Computed values

According to a mean-field microkinetic model on r2SCAN+rVV10//rev-vdW-DF2 (worse than guessing on published processes), thermal ALD of molybdenum films on Mo(321) by sequential exposures to Mo(N(CH3)2)4 and O2 (doses: 10 Pa for 2 s then 100 Pa for 10 s, with 5 s purges) (remark: this model missed its lab check; every site acts as a step edge in the model; the model has no sink for the precursor's carbon, so any that stays limits growth; saturation is unsure, as dense layers rebuild the surface; no growth of Mo, with solid MoO2 favoured; that may be false, as this functional puts deposition too far uphill) has a net Mo GPC at 100 °C of 0.00 atoms/nm² and a net Mo GPC at 300 °C of 0.00 atoms/nm².